Computed values

## amorphous Al55Ca26Si19 oxide
r2SCAN+rVV10 results
remark: a learned potential made the glass; this method failed its lab check; its conductivities tend to be low
Allen–Feldman κ at 600 K: 1.28 W/(m·K)

## melt-quenched amorphous Sn–In–Ga–O (24.3 at.% Sn, 6.7 at.% In, 4.2 at.% Ga and 64.9 at.% O)
r2SCAN+rVV10 results
remark: a learned potential made the glass; this method failed its lab check; its conductivities tend to be low
Allen–Feldman κ at 600 K: 0.922 W/(m·K)

## melt-quenched amorphous Si–Al–O–N (33.5 at.% Si, 4.1 at.% Al, 40.5 at.% O and 21.8 at.% N)
r2SCAN+rVV10 results
remark: a learned potential made the glass; this method failed its lab check; its conductivities tend to be low
Allen–Feldman κ at 600 K: 1.32 W/(m·K)

## amorphous Ge14Sb5Te81
r2SCAN+rVV10 results
remark: a learned potential made the glass; this method failed its lab check; its conductivities tend to be low
Allen–Feldman κ at 600 K: 0.134 W/(m·K)